Computed values

[DFT (r2SCAN)] tantalum phosphide (TaP) (I4₁md, #109), substrate-free layer, 1.14 nm thick, parallel to the (001) plane, 8-atomic-layer asymmetric slab, ordered Cl adsorption on the Ta-terminated top side at 9 × 10¹⁴ atoms/cm², 300 K, conduction along the low-conductance in-plane <100> axis (remark: not checked against measurements; for the clean film: magnetic here, unlike the bulk, perhaps spuriously; for the clean film: functionals differ widely on its moments): ratio to the clean film's ballistic conductance (along the same crystal direction) = 0.841
[rev-vdW-DF2] atomic Rh adsorbed on Al/Rh-terminated RhAl(110) precovered with 3.0 Cl per nm², surface cell area 1.01 nm²: net Bader charge on the adsorbate = -0.94 e, work function change on adsorption = -0.19 eV, highest harmonic wavenumber of the adsorbate = 188 cm-1